Simulation summary

Nb5Pd in Cmmm | PBEsol | density of states within about 0.2 eV of the Fermi energy 0.830 states/eV per atom
orthorhombic CrW$_{5}$Ta in Fmm2 | r2SCAN | density of states within about 0.2 eV of the Fermi energy 0.441 states/eV per atom